First-principles data

chlorine-on-oxygen substitutional defect in amorphous indium-gallium-zinc oxide (In:Ga:Zn molar ratio of 3:2:1), charge -1, as a chloride ion, with two electrons trapped near it, with Cl bonded to Ga at 2.65 Å, In at 2.81 Å, In at 2.89 Å by r²SCAN (remark: a learned potential made the glass; the ion has left its site, so it's more like an interstitial near a neutral vacancy; in a larger cell the conduction band may take its electrons) → highest harmonic wavenumber of the defect's atoms, with the host held 221 cm-1, Bader charge of that Cl -0.72 e